Calculated properties

amorphous InGaZnO4, In atom (bonded to 5 O; 2.56 Å from the defect) at interstitial H (charge -1; as H on metal; nearest metals Zn at 1.7 Å, Zn at 1.7 Å, In at 2.6 Å, Ga at 3.3 Å and Zn at 3.3 Å) | HSE06 on r2SCAN geometries (remark: such values missed their lab check, which had only other elements; a learned potential made the glass; usually not the lowest form at this charge) | ¹¹⁵In nuclear quadrupole coupling constant (C_Q): -350 MHz
methylated a-SiO2 (SiOCH model) with 2.8 Si-CH3 and 1.4 OH per nm², reaction phenol → OPh* + H* (by O-H scission, opening one of the surface's Si-O bonds), 1.45 nm² of surface per supercell | ωB97M-V//r2SCAN+rVV10 with a CCSD(T) cluster correction (remark: r2SCAN+rVV10 missed its lab check on barriers; one patch of a glass that a learned potential made; the slab may have a lower form) | apparent barrier (transition state vs. separated reactants): 0.39 eV